Computed values

| crystal | case | method | remark | bond length Cl-W [Å] | height above the adsorbate-free surface's top heavy atom [Å] |
|---|---|---|---|---|---|
| NiSi(010) (clean surface, Pnma indexing, b = shortest axis) | Cl atom (bonded to W) of intact adsorbed WCl5, adsorbed at a surface density of 0.89 × 10¹⁴ per cm² | r2SCAN+rVV10 | the thin slab distorts; the surface is metastable, as it has a lower form; at best metastable, as a reacted form is lower | 2.31 | 4.1 |